DFT (r2SCAN) predicts that manganese disilicide (space group Cmce, #64) has a volume per atom of 13 Å³/atom.